Compound & Space group & System & Method & Result \\
\hline
MoReS$_{4}$ & No. 164 & - & PBE+D3(BJ) & density of states within about 0.4 eV of the Fermi level 0.462 states/eV per atom \\
TaMo$_{3}$S$_{8}$ & No. 187 & -1.5% isotropic strain within the (0001) plane & PBE+D3(BJ) & density of states within about 0.4 eV of the Fermi level 0.175 states/eV per atom; energy relative to the unstrained cell 7.847 meV/atom; mean in-plane stress, positive in tension -4.505 GPa \\